* rhombohedral Ge1 Li2 O6 W1 [R$\bar{3}$, no. 148], +1.2% biaxial strain in the (10-10) plane: PET-OMat-S (machine-learned potential) cell volume per atom 10 Å3/atom
* hexagonal Al1 Be1 [P$\bar{6}$m2, no. 187], at 4 GPa: DFT (PBEsol) density of states within about 0.2 eV of the Fermi energy 0.385 states/eV per atom, ⟨v$_{F}$⟩ 11.48 10⁵ m/s
* rhombohedral Mg1 Se2 Sr1 [R$\bar{3}$m, no. 166]: DFT (PBE) hole eff. mass (directional harmonic avg.) 0.362 m_e
* rhombohedral ordered Cd$_{0.2}$Zn$_{0.8}$S$_{0.8}$Te$_{0.2}$ [R3m, no. 160], +1% biaxial strain in the (0001) plane: DFT (PBE) E$_{strain}$ 1.348 meV/atom, mean in-plane normal stress in the tension-positive convention 1.091 GPa
* YLu2ScO6 [R3], +1% biaxial strain in the (11-20) plane, other dimensions held: DFT (r2SCAN) average nearest-neighbor distance ⟨d$_{NN}$⟩ 2.165 angstrom, shortest Y–neighbor distance in the first coordination shell 2.198 angstrom, maximum first-shell bond length around yttrium 2.423 angstrom
* tetragonal C2 Si1 V1 [P$\bar{4}$m2, no. 115]: DFT (PBE) magnetic moment per atom 0.2 Bohr magnetons per atom
* GaAlSb2 [P3m1]: DFT (r2SCAN) incompressibility 54 GPa
* tetragonal ordered In$_{0.25}$Ga$_{0.25}$Al$_{0.5}$N [P$\bar{4}$2m, no. 111], +0.5% biaxial strain in the (001) plane: DFT (PBEsol) calculated band gap E$_{g}$ 1.9 eV